Simulation summary

CeOF in No. 129 | r2SCAN+U | formation energy: -4.18 eV/atom